Task: estimate the r2SCAN result for Au₆Pd in P4/mmm, No. 123.
Answer: lattice constant a 3.994 Å and c 8.094 Å

Q: What does r2SCAN give for Au_{Pd} (12-fold site) in Cu₄Pd₈La in C2/m, No. 12 (1 in 16)?
A: The near-Fermi-level density of states (DOS, window half-width ≈ 0.4 eV) is 0.559 states/eV per atom.

Q: What does HSE06 give for Hf substituting for Zr (14-fold site) in Zr3Sb4 in I4/mmm (1 in 15)?
A: The energy of substitution is 0.51 eV.

Task: estimate the HSEsol+SOC result for a (100)-oriented film of Sr₄Sb₂N (about 10 Å thick (on the ordered crystal's own axes), with Bi for the outermost Sb).
Answer: work function 3.50 eV

Q: What does HSE06 give for Ge substituting for C in LuB2C in Pbam (1 in 8) (remark: doubtful: it includes the strain energy of another functional's geometry)?
A: The energy of substitution is 3.85 eV.

Task: estimate the optB88-vdW result for a (110)-oriented film of AuPdCa₂ (about 10 Å thick).
Answer: work function 2.92 eV

Q: What does PET-MAD-S 1.6 (machine-learned potential) give for Mg4CdTe5 in R3m?
A: The lowest optical phonon frequency at Γ (imaginary shown as negative) is 22.89 cm^-1.

Q: What does PET-OMat-S (machine-learned potential) give for a (101) slab of Ga₃NbZr₄ in I4/mcm, No. 140 (4.7 Å film)?
A: The surface energy per unit area is 1.61 J m⁻².